Compound & Case & Method & Remark & Result \\
\hline
hexagonal La$_2$O$_3$, clean (0001) surface & etch step SOCl2(g) → Cl (on 2 La) + SOCl (on 1 La and 1 O), with the surface's La-O formed (SOCl2 breaking its S-Cl bond), 1.20 nm² supercell & r2SCAN+rVV10 & not checked against measurements; a barrierless path may exist; the path starts from an adduct; the saddle covers only a later part of the step & activation barrier (from the adsorbed state) 0.04 eV; transition-state energy (relative to the separated reactants) -0.93 eV \\
reaction Rh(cod)(Cp)* → Rh(cyclo[CCHCHCHCH])(cod)* + H* on Rh(111) precovered with 7.6 CO per nm² & 1.57 nm² cell, cod: 1,5-cyclooctadiene & rev-vdW-DF2 & this method missed its lab check on clean surfaces' barriers & activation barrier from the adsorbed reactant 0.94 eV; energy of the transition state less that on the clean surface, both relative to the gas -0.51 eV \\
amorphous oxide of In and Zn in the atomic ratio 1:3 & O atom (bonded to 4 Zn at 1.89 to 2.04 Å), defect-free quenched configuration #7 & r2SCAN with semicore states & such values missed their lab check; a learned potential made the glass & quadrupole coupling C_Q of ¹⁷O 3.71 MHz \\
α-quartz GeO$_2$ & K interstitial ($\mathrm{K_{i}}$), chemical potentials referenced to the elemental phases & r2SCAN with HSE06 band edges & a lower state may be missing; not checked against measurements & formation energy with Fermi level in mid gap -1.76 eV; most stable charge with Fermi level in mid gap 1 e \\
bulk AlN (P63mc) in which carbon occupies 6.25% of the aluminum positions (impurity density 3.0×10²¹ cm⁻³) & neutral dopant superlattice, lattice fixed at the undoped r2SCAN value, C$_s$ site, without SOC & HSE06 on r2SCAN geometries & not checked against measurements & magnetic moment per dopant 1 μB; magnetic moment on C 0.45 μB; magnetic moment on C's neighbors 0.09 μB \\
low-density a-InGaZnO$_4$ (ρ = 5.53 g/cm³) & O atom (neighbours Ga at 1.78 Å (which has 4 O), Ga at 1.79 Å (4 O); 2.94 Å from the defect) at interstitial H (charge -1; as H on metal; nearest metals Ga at 1.5 Å, Ga at 2.7 Å, Ga at 2.8 Å, Ga at 3.2 Å and Zn at 3.3 Å) & LAK ΔSCF on r2SCAN geometries & not checked against measurements; a learned potential made the glass; usually not the lowest form at this charge; includes a lasting rearrangement of the glass; without the cell's charged background, about 0.2 eV higher per unit of positive charge & core-level O 1s binding-energy shift (relative to its element's mean in the defect-free film) -0.84 eV \\
bare cubic TaN(100), distorted & C atom (bonded to 3 H and C; one of 8 alike) of intact adsorbed Ti(OiPr)4, coverage 0.65 per nm² & PBEsol ΔSCF on r2SCAN+rVV10 geometries & its lab check passed, but had no case like this; the thin slab distorts; the surface is metastable, as it has a lower form; the slab is probably too thin, so it may be 0.4 eV off; the hole is probably overscreened in this small cell & core-level C 1s binding energy (from the Fermi level, calibrated to one measured line) 285.60 eV \\
amorphous GeS2 & one NH3 molecule, at one cell's lowest site, centred 2.55 Å from the nearest atom of the undisturbed glass, closest contact N to Ge 2.00 Å & r2SCAN on r2SCAN+rVV10 geometries & not checked against measurements; a learned potential made the glass & solution energy (from the free gas, negative if bound) -1.73 eV \\